Calculated properties

LDA gives Ba substituting for K in KNbO<sub>3</sub> in P4mm (site fraction 1/8) (remark: doubtful: it includes the strain energy of another functional's geometry) a ΔE<sub>sub</sub> of -2.71 eV.

PBE gives Ga substituting for Si (site 3 of 3) in HfSiC<sub>2</sub> in P3m1 (site fraction 1/9) (remark: doubtful: it includes the strain energy of another functional's geometry) a ΔE<sub>sub</sub> of 1.84 eV.

r2SCAN predicts that Cu substituting for Ni (4-fold site) in Ni<sub>3</sub>S<sub>4</sub> in I4<sub>1</sub>/amd (site fraction 1/12) has a ΔE<sub>sub</sub> of 0.44 eV.

PBE predicts that Sb substituting for Mo in TaMoS2Te2 in P-6m2 (1 in 4) (remark: doubtful: it includes the strain energy of another functional's geometry) has a ΔE<sub>sub</sub> of 2.75 eV.

r2SCAN predicts that Mo substituting for vanadium in TiVSi<sub>4</sub> in P2<sub>1</sub>/m (site fraction 1/4) (remark: doubtful: it includes the strain energy of another functional's geometry) has a ΔE<sub>sub</sub> of 0.54 eV.

PBEsol gives Pd substituting for Pt (site 2 of 3) in Pt<sub>3</sub>NiAl<sub>6</sub> in P3m1 (site fraction 1/9) a ΔE<sub>sub</sub> of 0.50 eV.

PBE+D3 gives S substituting for N in Ge<sub>2</sub>SiN<sub>4</sub> in I-42d (site fraction 1/16) (remark: doubtful: it includes the strain energy of another functional's geometry) a ΔE<sub>sub</sub> of 2.97 eV.

r2SCAN+rVV10 gives Ge substituting for Si (4-fold site) in Si3Se2O4 in C2 (1 in 9) (remark: doubtful: it includes the strain energy of another functional's geometry) a ΔE<sub>sub</sub> of 1.98 eV.

PBE predicts that Bi substituting for Si (next to 3 Co and 6 Ti) in TiCoSi in P31m (site fraction 1/9) has a ΔE<sub>sub</sub> of 3.02 eV.

PBEsol gives Cd substituting for Au (2-fold site) in Au<sub>2</sub>PbP<sub>2</sub> in Cmcm (site fraction 1/12) a ΔE<sub>sub</sub> of 0.53 eV.

PBEsol gives C substituting for N (site 3 of 6) in In<sub>2</sub>Ga<sub>3</sub>AlN<sub>6</sub> in P3m1 (site fraction 1/24) (remark: doubtful) a ΔE<sub>sub</sub> of 3.20 eV.

PBE predicts that S substituting for N in Hf<sub>4</sub>CN<sub>3</sub> in Pm-3m (site fraction 1/12) has a ΔE<sub>sub</sub> of 2.62 eV.

PBEsol predicts that Pb substituting for Bi in LiBi in P4/mmm (site fraction 1/16) has a ΔE<sub>sub</sub> of 0.20 eV.

PBE predicts that Ta substituting for Ti in ordered Hf<sub>0.5</sub>Ti<sub>0.5</sub>Si<sub>2</sub> in P2/c (site fraction 1/4) has a ΔE<sub>sub</sub> of 0.11 eV.

PBE+D3(BJ) gives Cd substituting for Ga (site 1 of 2) in InGaAlP<sub>3</sub> in P3m1 (site fraction 1/6) (remark: doubtful: it includes the strain energy of another functional's geometry) a ΔE<sub>sub</sub> of 1.33 eV.

PW91 gives Cd substituting for Al in ordered Ga<sub>0.5</sub>Al<sub>0.5</sub>Sb in Cm (-1.5% biaxial strain in the (11-20) plane, 1/8 doping) (remark: doubtful: it includes the strain energy of another functional's geometry) a ΔE<sub>sub</sub> of 0.89 eV.

r2SCAN+D3(BJ)-ATM predicts that Si substituting for Al (site 2 of 3) in Be<sub>2</sub>Al<sub>3</sub>GaO<sub>8</sub> in Pm (site fraction 1/9) (remark: doubtful: it includes the strain energy of another functional's geometry) has a ΔE<sub>sub</sub> of 3.09 eV.

WC gives Pb substituting for Al in Ga<sub>3</sub>AlAs<sub>3</sub>Sb in Amm2 (site fraction 1/4) (remark: doubtful: it includes the strain energy of another functional's geometry) a ΔE<sub>sub</sub> of 1.49 eV.

PBE gives As substituting for Si (site 2 of 2) in Ge<sub>6</sub>Si in Cm (site fraction 1/6) (remark: doubtful) a ΔE<sub>sub</sub> of 0.15 eV.

MACE-MPA-0 (machine-learned potential) predicts that O substituting for N (next to 3 Hf and 3 Nb) in Hf<sub>3</sub>ZrNb<sub>4</sub>N<sub>8</sub> in P-6m2 (site fraction 1/16) has a ΔE<sub>sub</sub> of -1.18 eV.

r2SCAN gives Mn substituting for Ni in Co3Ni2Si10 in P-1 (1 in 4) (remark: doubtful) a ΔE<sub>sub</sub> of 1.77 eV.

rVV10 predicts that Sb substituting for Pb in β-PbO (site fraction 1/16) has a ΔE<sub>sub</sub> of 0.58 eV.

r2SCAN predicts that S substituting for Te (next to 2 Bi and 1 Sb) in Sc<sub>2</sub>BiSbSe<sub>4</sub>Te<sub>2</sub> in P1 (site fraction 1/6) (remark: doubtful: it includes the strain energy of another functional's geometry) has a ΔE<sub>sub</sub> of -0.34 eV.

SevenNet-0+D3(BJ) (machine-learned potential) predicts that Cl substituting for S in 1T-HfS<sub>2</sub> (site fraction 1/18) has a ΔE<sub>sub</sub> of -0.65 eV.